Computed values

Task: estimate the RPA@r²SCAN result for PdAuAl₂ [P4/mmm].
Answer: formation energy from the elements -0.60 eV atom⁻¹

Task: estimate the r2SCAN result for Ta₅Mn₃ [P4/mmm].
Answer: formation energy from the elements -0.08 eV atom⁻¹